Simulation summary

Task: estimate the LDA result for copper gallium selenide [P3m1, no. 156].
Answer: mean density of states in a window of roughly ±0.2 eV centred on E_F 0.182 states/eV per atom and avg. Fermi velocity v_F 2.761 10⁵ m/s

Q: What does BLYP give for ordered CdS₀.₄Se₀.₆ [R3̄m, no. 166]?
A: The mean density of states in a window of roughly ±0.2 eV centred on E_F is 0.214 states/eV per atom.

Q: What does PBEsol give for InGa2Al3As6 [P3m1] (+4.5% biaxial strain in the (0001) plane)?
A: The strain energy is 41.37 meV per atom and the avg. in-plane stress (+ = tension) is 5.775 GPa.

Task: estimate the PBEsol result for CsSnFBr₂ [P2₁/m, no. 11] (under an applied pressure of 1.5 GPa).
Answer: lowest optical phonon frequency at Γ (imaginary shown as negative) 37.98 cm^-1